DFT results

The complex formed by substitutional N and substitutional B in Si (net spin 0 μB at charge 0 and 1 μB at charge -1) was studied in HSE06 (remark: such energies were too low in their lab check), where its vertical optical emission energy, conduction band to defect, charge 0 before capture equals 0.10 eV, its vertical optical transition energy for electron ionization at q = -1 equals 0.24 eV, its Eem^vert (h⁺ capture, initial q = -1) equals 0.90 eV and its vertical excitation energy from the VBM to the defect level, initial charge state 0 equals 1.05 eV.
Within r²SCAN, a substitutional Y impurity at the Si site in 4H-SiC in P6_3mc (on the quasi-cubic site of Si, net spin 0 μB at charge +1 and 1 μB at charge 0) (remark: the spin is unsure; may be a broken-symmetry spin state; one charge would lose its carrier to a band; such energies were too low in their lab check) is found to have a vertical optical emission energy, conduction band to defect, charge +1 before capture of 2.38 eV and a vertical excitation energy from the VBM to the defect level, initial charge state +1 of 0.22 eV.
Within HSE06, the complex formed by the Ga vacancy and a substitutional In impurity at the Ga site in GaN (net spin 2 μB at charge +1 and 3 μB at charge 0) (remark: the same atoms are lower as another defect; may be a broken-symmetry spin state; the spin is unsure; such energies were too low in their lab check) is found to have a vertical optical emission energy, conduction band to defect, charge +1 before capture of 2.18 eV, a vertical optical transition energy for electron ionization at q = 0 of 3.01 eV, an Eem^vert (h⁺ capture, initial q = 0) of 0.20 eV and a vertical excitation energy from the VBM to the defect level, initial charge state +1 of 1.03 eV.
The complex formed by a substitutional Si impurity at the Hf site and a substitutional Si impurity at the Hf site in m-HfO2 (net spin 0 μB at charge -2 and 1 μB at charge -3, in a metastable form at charge -2) was studied in r²SCAN (remark: a lower electronic state was found; one charge is never the lowest (negative U); the pair isn't bound at some charges; one charge would lose its carrier to a band; the host also self-traps holes; such energies were too low in their lab check), where its Eem^vert (h⁺ capture, initial q = -3) equals 2.81 eV.
The complex formed by a substitutional N impurity at the O site and a substitutional Li impurity at the Zn site in InGaZnO4 in P2/m (with its cations ordered, on the O site with 2 Ga + 2 Zn neighbours at a mean 2.03 Å, net spin 2 μB at charge +2 and 1 μB at charge +1, in a metastable form at charge +1) was studied in r²SCAN (remark: one charge is never the lowest (negative U); such energies were too low in their lab check), where its vertical optical emission energy, conduction band to defect, charge +2 before capture equals 0.24 eV and its vertical excitation energy from the VBM to the defect level, initial charge state +2 equals 1.55 eV.
The complex formed by H at an interstitial site and a substitutional Ta impurity at the Hf site in HfZrO4 in Pc (net spin 1 μB at charge +1 and 0 μB at charge 0, in a metastable form at charge +1) was studied in HSE06 (remark: one charge is never the lowest (negative U); a lower electronic state was found; the host also self-traps holes; such energies were too low in their lab check), where its Eem^vert (h⁺ capture, initial q = 0) equals 0.61 eV.
Within HSE06, the complex formed by the O vacancy and a substitutional Sn impurity at the Ga site in β-Ga2O3 in C2/m (on the Ga site with 4 O neighbours at a mean 1.84 Å and the O site with 3 Ga neighbours at a mean 1.91 Å, net spin 1 μB at charge +2 and 0 μB at charge +1, in a metastable form at charge +2) (remark: one charge is never the lowest (negative U); the pair isn't bound at some charges; the host also self-traps holes; such energies were too low in their lab check) is found to have an Eem^vert (h⁺ capture, initial q = +1) of 0.19 eV and a vertical excitation energy from the VBM to the defect level, initial charge state +2 of 2.17 eV.
Within HISS, a substitutional Fe impurity at the La site in A-La2O3 (net spin 5 μB at charge 0 and 4 μB at charge -1) (remark: the host also self-traps holes; such values missed their lab check) is found to have an Eem^vert (h⁺ capture, initial q = -1) of 1.43 eV and a vertical excitation energy from the VBM to the defect level, initial charge state 0 of 4.77 eV.
A substitutional Ag impurity at the Zn site in zinc blende ZnS in F-43m (net spin 1 μB at charge 0 and 0 μB at charge -1) was studied in r²SCAN (remark: such energies were too low in their lab check), where its vertical optical emission energy, conduction band to defect, charge 0 before capture equals 2.13 eV, its vertical optical transition energy for electron ionization at q = -1 equals 2.46 eV, its Eem^vert (h⁺ capture, initial q = -1) equals 0.25 eV and its vertical excitation energy from the VBM to the defect level, initial charge state 0 equals 0.58 eV.
The Ti vacancy in anatase TiO2 in I4_1/amd (net spin 2 μB at charge 0 and 1 μB at charge -1, in a metastable form at charge -1) was studied in HISS (remark: one charge is never the lowest (negative U); the host also self-traps holes; such values missed their lab check), where its Eem^vert (h⁺ capture, initial q = -1) equals 0.82 eV.
Within DD-r2SCAN, the complex formed by a substitutional Ge impurity at the Si site and a substitutional C impurity at the Si site in β-Si3N4 (net spin 1 μB at charge -1 and 0 μB at charge -2) (remark: such values missed their lab check) is found to have a vertical optical emission energy, conduction band to defect, charge -1 before capture of 0.53 eV, a vertical optical transition energy for electron ionization at q = -2 of 4.12 eV, an Eem^vert (h⁺ capture, initial q = -2) of 2.83 eV and a vertical excitation energy from the VBM to the defect level, initial charge state -1 of 6.42 eV.
A substitutional Al impurity at the Ti site in tetragonal SrTiO3 (net spin 1 μB at charge 0 and 0 μB at charge -1) was studied in HSE06 (remark: one charge is never the lowest (negative U); depends on the cell's size; may include a distortion of the host itself; such energies were too low in their lab check), where its vertical optical emission energy, conduction band to defect, charge 0 before capture equals 1.86 eV and its vertical excitation energy from the VBM to the defect level, initial charge state 0 equals 1.49 eV.
Within r²SCAN, a substitutional Fe impurity at the Zr site in monoclinic ZrO2 (net spin 5 μB at charge +1 and 4 μB at charge 0) (remark: the spin is unsure; such energies were too low in their lab check) is found to have a vertical optical emission energy, conduction band to defect, charge +1 before capture of 3.09 eV.
Within HSE06, the complex formed by the O vacancy and a substitutional C impurity at the Si site in α-quartz SiO2 (net spin 1 μB at charge +1 and 0 μB at charge 0, in a metastable form at charge +1) (remark: one charge is never the lowest (negative U); such energies were too low in their lab check) is found to have a vertical optical emission energy, conduction band to defect, charge +1 before capture of 1.52 eV and a vertical excitation energy from the VBM to the defect level, initial charge state +1 of 6.30 eV.
A substitutional Sc impurity at the Sn site in rutile SnO2 (net spin 1 μB at charge 0 and 0 μB at charge -1) was studied in HSE06 (remark: such energies were too low in their lab check), where its vertical optical emission energy, conduction band to defect, charge 0 before capture equals 1.00 eV and its vertical excitation energy from the VBM to the defect level, initial charge state 0 equals 1.86 eV.
Sb on Si's site next to a vacancy of Si in zinc-blende SiGe in F-43m (an ordered alloy, net spin 1 μB at charge 0 and 2 μB at charge -1) was studied in HISS (remark: the same atoms are lower as another defect; the spin is unsure; such values missed their lab check), where its vertical optical emission energy, conduction band to defect, charge 0 before capture equals 0.53 eV, its vertical optical transition energy for electron ionization at q = -1 equals 0.84 eV, its Eem^vert (h⁺ capture, initial q = -1) equals 0.51 eV and its vertical excitation energy from the VBM to the defect level, initial charge state 0 equals 0.82 eV.
The complex formed by the Ga vacancy and a substitutional Sn impurity at the Ga site in GaAs (net spin 2 μB at charge 0 and 1 μB at charge -1) was studied in DD-r2SCAN (remark: such values missed their lab check), where its vertical optical emission energy, conduction band to defect, charge 0 before capture equals 0.88 eV, its vertical optical transition energy for electron ionization at q = -1 equals 1.13 eV, its Eem^vert (h⁺ capture, initial q = -1) equals 0.22 eV and its vertical excitation energy from the VBM to the defect level, initial charge state 0 equals 0.47 eV.
Within r²SCAN, a substitutional Pb impurity at the Al site in corundum (Al2O3) (net spin 0 μB at charge +1 and 1 μB at charge 0) (remark: such energies were too low in their lab check) is found to have a vertical optical emission energy, conduction band to defect, charge +1 before capture of 2.36 eV, a vertical optical transition energy for electron ionization at q = 0 of 5.22 eV, an Eem^vert (h⁺ capture, initial q = 0) of 1.93 eV and a vertical excitation energy from the VBM to the defect level, initial charge state +1 of 4.79 eV.
Within HSE06, a substitutional Ag impurity at the Ga site in GaP (net spin 2 μB at charge 0 and 1 μB at charge -1) (remark: the spin is unsure; such energies were too low in their lab check) is found to have a vertical optical emission energy, conduction band to defect, charge 0 before capture of 1.67 eV, a vertical optical transition energy for electron ionization at q = -1 of 1.92 eV, an Eem^vert (h⁺ capture, initial q = -1) of 0.34 eV and a vertical excitation energy from the VBM to the defect level, initial charge state 0 of 0.59 eV.
Within HSE06, a substitutional Os impurity at the Mg site in MgO (net spin 1 μB at charge +1 and 0 μB at charge 0) (remark: such energies were too low in their lab check) is found to have a vertical optical emission energy, conduction band to defect, charge +1 before capture of 1.79 eV, a vertical optical transition energy for electron ionization at q = 0 of 4.17 eV, an Eem^vert (h⁺ capture, initial q = 0) of 2.37 eV and a vertical excitation energy from the VBM to the defect level, initial charge state +1 of 4.75 eV.
A substitutional As impurity at the Zn site in ZnO (net spin 1 μB at charge +2 and 0 μB at charge +1) was studied in HSE06 (remark: one charge is never the lowest (negative U); such energies were too low in their lab check), where its vertical optical emission energy, conduction band to defect, charge +2 before capture equals 0.06 eV and its vertical excitation energy from the VBM to the defect level, initial charge state +2 equals 2.48 eV.
A substitutional Re impurity at the W site in 2H-WSe2 in P6_3/mmc (net spin 0 μB at charge +1 and 1 μB at charge 0) was studied in HSE06 (remark: such energies were too low in their lab check), where its vertical optical emission energy, conduction band to defect, charge +1 before capture equals 0.18 eV, its vertical optical transition energy for electron ionization at q = 0 equals 0.65 eV, its Eem^vert (h⁺ capture, initial q = 0) equals 0.78 eV and its vertical excitation energy from the VBM to the defect level, initial charge state +1 equals 1.25 eV.
Interstitial Se in zinc-blende ZnSe in F-43m (net spin 1 μB at charge +1 and 0 μB at charge 0) was studied in HISS (remark: such values missed their lab check), where its vertical optical emission energy, conduction band to defect, charge +1 before capture equals 1.91 eV, its vertical optical transition energy for electron ionization at q = 0 equals 2.69 eV, its Eem^vert (h⁺ capture, initial q = 0) equals 0.17 eV and its vertical excitation energy from the VBM to the defect level, initial charge state +1 equals 0.95 eV.
Within r²SCAN, Au on Al's site in wurtzite AlN in P63mc (net spin 1 μB at charge -1 and 0 μB at charge -2) (remark: such energies were too low in their lab check) is found to have a vertical optical emission energy, conduction band to defect, charge -1 before capture of 1.91 eV, a vertical optical transition energy for electron ionization at q = -2 of 3.20 eV, an Eem^vert (h⁺ capture, initial q = -2) of 1.70 eV and a vertical excitation energy from the VBM to the defect level, initial charge state -1 of 3.00 eV.
Within HSE06, a substitutional O impurity at the Sb site in GaSb (net spin 0 μB at charge +1 and 1 μB at charge 0) (remark: one charge is never the lowest (negative U); such energies were too low in their lab check) is found to have a vertical optical emission energy, conduction band to defect, charge +1 before capture of 0.06 eV, a vertical optical transition energy for electron ionization at q = 0 of 0.62 eV, an Eem^vert (h⁺ capture, initial q = 0) of 0.15 eV and a vertical excitation energy from the VBM to the defect level, initial charge state +1 of 0.70 eV.
Rh on C's site in C in Fd-3m (net spin 0 μB at charge +1 and 1 μB at charge 0) was studied in r²SCAN (remark: such energies were too low in their lab check), where its vertical optical emission energy, conduction band to defect, charge +1 before capture equals 1.63 eV, its vertical optical transition energy for electron ionization at q = 0 equals 2.19 eV, its Eem^vert (h⁺ capture, initial q = 0) equals 2.17 eV and its vertical excitation energy from the VBM to the defect level, initial charge state +1 equals 2.73 eV.
A substitutional Os impurity at the Cd site in CdTe (net spin 0 μB at charge +2 and 1 μB at charge +1) was studied in HSE06 (remark: such energies were too low in their lab check), where its vertical optical emission energy, conduction band to defect, charge +2 before capture equals 0.78 eV, its vertical optical transition energy for electron ionization at q = +1 equals 1.34 eV, its Eem^vert (h⁺ capture, initial q = +1) equals 0.17 eV and its vertical excitation energy from the VBM to the defect level, initial charge state +2 equals 0.73 eV.